Calculated properties

[LAK] hexagonal La5Sb3 (#193), neutral lanthanum self-interstitial, 32 atoms per supercell: density of states within about 0.4 eV of the Fermi energy = 0.844 states/eV per atom
[DFT-PBE] Sn4Pb3GeSe8, two-dimensional (2D) nanosheet (remark: doubtful): CBM depth below vacuum = 3.16 eV